We ran PET-OMat-S (machine-learned potential) on an In2PSb(11-20) slab (R3m) (6.7 Å film) and found that its surface energy is 0.4 J/m².
When a lead telluride(110) slab (Fm-3m) (13.5 Å film) is calculated with RPBE (remark: doubtful: it includes the strain energy of another functional's geometry), the surface energy is 0.2 J/m².
When the (010) surface plane of scotlandite (lead sulfite) (5.3 Å film) is calculated with GGA-PBEsol, the surface energy is 0.3 J/m².
When the (100) surface of Al3As2Bi (I-4m2) (4.2 Å film) is calculated with PET-OMAD-S (machine-learned potential), the surface energy is 0.5 J/m².
When a Ni2Si2Y(100) slab (I4/mmm) (6.0 Å film) is calculated with GGA-PBE, the surface energy is 1.8 J/m².
We ran GGA-PBE on a GaN3Sc2(10-10) slab (P-3m1) (8.1 Å film) (remark: doubtful: it includes the strain energy of another functional's geometry) and found that its surface energy is 2.8 J/m².
We ran GGA-PBE on a MnNaP(100) slab (P4/nmm) (9.4 Å film) and found that its surface energy is 0.9 J/m².
We ran GGA-PBEsol on the (010) surface of TiSnO4 (Cmmm) (13.3 Å film) and found that its surface energy is 0.8 J/m².
We ran r²SCAN on a tetragonal zirconia(100) slab (7.2 Å film) and found that its surface energy is 1.2 J/m². Experiment gives ZrO2 (tetragonal, P42/nmc) a mean surface energy of 0.9 J/m² (powder, nanostructure, surface enthalpy, nanocrystalline, area from XRD crystallite size, oxide melt solution calorimetry).
When the (110) surface of Ta (Im-3m) (11.7 Å film) is calculated with GGA-PBEsol (remark: doubtful: it includes the strain energy of another functional's geometry), the surface energy is 2.6 J/m². In the lab, Ta (bcc, Im-3m) shows a mean surface energy of 2.8 J/m².
We ran DFT-LDA on the (11-20) surface of CdMnSSe (R3m) (7.6 Å film) (remark: not the ground state; doubtful: it includes the strain energy of another functional's geometry) and found that its surface energy is 0.7 J/m².
When an AsLiMg(100) slab (P4/nmm) (5.9 Å film) is calculated with GGA-PBEsol, the surface energy is 1.0 J/m².
We ran PET-OMat-S (machine-learned potential) on an AlGaP2(11-20) slab (P3m1) (7.6 Å film) and found that its surface energy is 0.7 J/m².
When a Pb2SSe(110) slab (P4/mmm) (12.2 Å film) is calculated with GGA-PBEsol (remark: doubtful: it includes the strain energy of another functional's geometry), the surface energy is 0.2 J/m².
When an Ag2Sr(110) slab (Imma) (4.1 Å film) is calculated with PBE+D3(BJ) (remark: doubtful: it includes the strain energy of another functional's geometry), the surface energy is 1.0 J/m².
When the (111) surface of PtCu3 (Pm-3m) (8.6 Å film) is calculated with GGA-PBE, the surface energy is 1.4 J/m².
When the (100) surface of GeSiO4 (P-421m) (8.6 Å film) is calculated with PBE+D3 (remark: doubtful: it includes the strain energy of another functional's geometry), the surface energy is 1.2 J/m².
We ran GGA-PBEsol on a GeSiTi(110) slab (F222) (8.5 Å film) (remark: doubtful: it includes the strain energy of another functional's geometry) and found that its surface energy is 2.1 J/m².
When an InN4Sc2Y(100) slab (I-4m2) (4.6 Å film) is calculated with GGA-PBEsol, the surface energy is 1.0 J/m².
We ran PET-OMAD-S (machine-learned potential) on an AgCu6(001) slab (C2/m) (17.2 Å film) and found that its surface energy is 2.1 J/m².
We ran DFT-LDA on the (001) surface plane of titanium dioxide(B) (C2/m) (19.0 Å film) (remark: doubtful: it includes the strain energy of another functional's geometry) and found that its surface energy is 0.9 J/m². In experiments on TiO2 (rutile, P42/mnm), the mean surface energy is 2.2 J/m² (calorimetry).
We ran PET-OMat-S (machine-learned potential) on an AlMgPt2(001) slab (P2_1) (10.0 Å film) and found that its surface energy is 1.2 J/m².
We ran GGA-PBEsol on the (11-20) surface of Ba2PCl (R-3m) (4.6 Å film) and found that its surface energy is 0.5 J/m².
When an AuGaSc(11-20) slab (P6_3mc) (4.4 Å film) is calculated with GGA-PBE, the surface energy is 1.2 J/m².